DFT results

formula	symmetry	case	theory	result
Heusler Ni2TiGa	Fm-3m	-	optB86b-vdW	net magnetic moment 0.00 μB per atom
Ba2HgS5	Pnma	on the r2SCAN+rVV10 structure	DD-RSH-CAM with spin-orbit coupling	calculated band gap 3.32 eV